1. bixbyite In2O3 [Ia-3], Mo on In's site next to a vacancy of In, on the In site with 6 O neighbours at a mean 2.19 Å and the In site with 6 O neighbours at a mean 2.19 Å, net spin 0 μB at charge +2 and 1 μB at charge +1, in a metastable form at charge +1: HSE06 + one-dimensional multiphonon theory (remark: one charge is never the lowest (negative U); other routes probably dominate; such values missed their lab check badly, and real capture can be far faster) σ_n(T = 300 K) for direct multiphonon capture of an electron at a defect of charge +2 6.6e-18 cm², σ_n(T = 150 K) for direct multiphonon capture of an electron at a defect of charge +2 5.6e-18 cm², σ_n(T = 450 K) for direct multiphonon capture of an electron at a defect of charge +2 6.9e-18 cm², electron capture coefficient C_n at room temperature by direct multiphonon capture, initial charge state +2 1.7e-10 cm³/s, activation energy of the electron capture cross-section near 300 K, charge state +2 0.01 eV
2. 4H-carborundum [P63mc, No. 186], pair made of a magnesium substitutional on silicon and the hydrogen interstitial (Mg_{Si}–H_{i}), k configuration on the Si sublattice, M(q = 0) = 1 μ_B, M(q = -1) = 0 μ_B: DD-r2SCAN + one-dimensional multiphonon theory with HSE06 coupling (remark: from an extrapolated curve; near or past the s-wave limit, so it only shows fast capture; such values missed their lab check badly, and real capture can be far faster) direct nonradiative multiphonon hole capture cross section at room temperature, initial charge state -1 1.5e-14 cm²
3. rutile tin(IV) oxide [P42/mnm, No. 136], scandium substitutional on tin (Sc_{Sn}), overall spin moment 2 μB when the defect charge is +1, 1 μB when it is 0: HSE06 + one-dimensional multiphonon theory (remark: the carrier changes its orbital on the way; from an extrapolated curve; other routes probably dominate; such values missed their lab check badly, and real capture can be far faster) σ_n(T = 300 K) for direct multiphonon capture of an electron at a defect of charge +1 1.2e-22 cm², σ_n(T = 150 K) for direct multiphonon capture of an electron at a defect of charge +1 1.8e-23 cm², σ_n(T = 450 K) for direct multiphonon capture of an electron at a defect of charge +1 5.1e-22 cm², electron capture coefficient C_n at room temperature by direct multiphonon capture, initial charge state +1 2.9e-15 cm³/s, activation energy of the electron capture cross-section near 300 K, charge state +1 0.09 eV
4. rutile germanium(IV) oxide, tungsten substitutional on germanium (W_{Ge}), overall spin moment 1 μB when the defect charge is +1, 2 μB when it is 0: HSE06 + one-dimensional multiphonon theory (remark: other routes probably dominate; depends on where the coupling is taken; such values missed their lab check badly, and real capture can be far faster) σ_n(T = 300 K) for direct multiphonon capture of an electron at a defect of charge +1 3.5e-19 cm², σ_n(T = 150 K) for direct multiphonon capture of an electron at a defect of charge +1 6.6e-19 cm², σ_n(T = 450 K) for direct multiphonon capture of an electron at a defect of charge +1 2.6e-19 cm², electron capture coefficient C_n at room temperature by direct multiphonon capture, initial charge state +1 7.9e-12 cm³/s, activation energy of the electron capture cross-section near 300 K, charge state +1 -0.02 eV
5. zinc-blende gallium monoarsenide, copper substitutional on gallium (Cu_{Ga}), overall spin moment 1 μB when the defect charge is -1, 0 μB when it is -2: r2SCAN + one-dimensional multiphonon theory with HSE06 coupling (remark: other routes probably dominate; such values missed their lab check badly, and real capture can be far faster) σ_n(T = 300 K) for direct multiphonon capture of an electron at a defect of charge -1 4.4e-24 cm²
6. monoclinic HfO2 [P21/c], N on O's site next to N on O's site, on the O site with 3 Hf neighbours at a mean 2.08 Å and the O site with 3 Hf neighbours at a mean 2.08 Å, net spin 1 μB at charge +1 and 0 μB at charge 0: r2SCAN + one-dimensional multiphonon theory with HSE06 coupling (remark: it has rearranged away from the named sites; one charge is never the lowest (negative U); other routes probably dominate; such values missed their lab check badly, and real capture can be far faster) σ_n(T = 300 K) for direct multiphonon capture of an electron at a defect of charge +1 1.8e-19 cm²
7. beta-Si3N4 [P63/m], Mg on Si's site next to Si on N's site, on the N site with 3 Si neighbours at a mean 1.73 Å, net spin 1 μB at charge +2 and 0 μB at charge +1, in a metastable form at charge +2: HSE06 + one-dimensional multiphonon theory (remark: depends on where the coupling is taken; such values missed their lab check badly, and real capture can be far faster) direct nonradiative multiphonon hole capture cross section at room temperature, initial charge state +1 3e-19 cm², direct nonradiative multiphonon hole capture cross section at T = 150 K, initial charge state +1 2e-20 cm², direct nonradiative multiphonon hole capture cross section at T = 450 K, initial charge state +1 1.1e-18 cm², direct multiphonon rate coefficient for hole capture at room temperature into the defect with initial charge q = +1 3.5e-12 cm³/s, E_a(σ_p) near 300 K, q = +1 before capture 0.09 eV
8. alpha-aluminum(III) oxide [R-3c, No. 167], pair made of an yttrium substitutional on aluminum and an oxygen vacancy (Y_{Al}–V_{O}), overall spin moment 1 μB when the defect charge is -1, 0 μB when it is -2: HSE06 + one-dimensional multiphonon theory (remark: the spin is unsure; such values missed their lab check badly, and real capture can be far faster) σ_n(T = 300 K) for direct multiphonon capture of an electron at a defect of charge -1 1.1e-20 cm², σ_n(T = 150 K) for direct multiphonon capture of an electron at a defect of charge -1 9e-22 cm², σ_n(T = 450 K) for direct multiphonon capture of an electron at a defect of charge -1 4.9e-20 cm², electron capture coefficient C_n at room temperature by direct multiphonon capture, initial charge state -1 2e-13 cm³/s, activation energy of the electron capture cross-section near 300 K, charge state -1 0.10 eV